Q: What does GFN1-xTB (tight binding) give for GeBi2Te4 (R-3m) (uniaxial ε_[0001] = -1.5%, ε⊥ = 0)?
A: The strain energy is 1.689 meV atom⁻¹ and the stress along the uniaxial loading direction (positive for tension) is -1.321 GPa.

Task: estimate the r2SCAN meta-GGA result for Pb3Sn3Se2Te4 (C2/m) (-1.5% biaxial strain in the (010) plane).
Answer: strain energy 3.730 meV atom⁻¹ and avg. in-plane stress (+ = tension) -1.305 GPa

Q: What does MEAM (force field) give for 2H-AlN (under +2.25% shear between [0001] and [1-100])?
A: The strain energy is 1.134 meV atom⁻¹ and the tangential stress is 1.542 GPa.

Task: estimate the DFT (PBEsol) result for ordered Hf0.5Ti0.5O2 (I41md) (+2.4% strain applied along the [001] axis).
Answer: strain energy 7.576 meV atom⁻¹ and stress along the uniaxial loading direction (positive for tension) 8.751 GPa

Task: estimate the SCAN result for zinc-blende GaAs (F-43m) (+3% uniaxial strain along [001]).
Answer: strain energy 6.055 meV atom⁻¹ and stress along the uniaxial loading direction (positive for tension) 2.729 GPa

Q: What does DFT (PBEsol) give for fergusonite TaLuO4 (C2/c) (-1% strain applied along the [001] axis)?
A: The strain energy is 1.061 meV atom⁻¹ and the stress along the uniaxial loading direction (positive for tension) is -2.886 GPa.

Q: What does rev-vdW-DF2 give for IrLiRb2Br6 (P-3m1) (biaxially strained by +2.4% in the (11-20) plane)?
A: The strain energy is 3.192 meV atom⁻¹ and the avg. in-plane stress (+ = tension) is 0.679 GPa.

Q: What does DFT-LDA give for t-Se (-3% biaxial strain parallel to (0001), zero out-of-plane strain) (remark: doubtful: it relaxed to a cell whose proportions differ from the given one's by over 8%)?
A: The strain energy is 11.97 meV atom⁻¹ and the avg. in-plane stress (+ = tension) is -2.682 GPa.

Task: estimate the DFT (PBEsol) result for AlBAs2 (P-4m2) (-3% biaxial strain parallel to (100), zero out-of-plane strain).
Answer: strain energy 26.81 meV atom⁻¹ and avg. in-plane stress (+ = tension) -8.387 GPa

Task: estimate the DFT-LDA result for Ag2GeS2Te (Cmc21) (+4.5% shear strain between [010] and [001]).
Answer: strain energy 2.342 meV atom⁻¹ and tangential stress 0.695 GPa

Task: estimate the DFT-LDA result for GeTe2 (Pbcn) (+6.75% shear strain between [100] and [001]).
Answer: strain energy 9.111 meV atom⁻¹ and tangential stress 1.542 GPa

Task: estimate the r2SCAN meta-GGA result for Ga2CuAgO4 (P-6m2) (-3.6% biaxial strain parallel to (0001), zero out-of-plane strain).
Answer: strain energy 35.85 meV atom⁻¹ and avg. in-plane stress (+ = tension) -15.17 GPa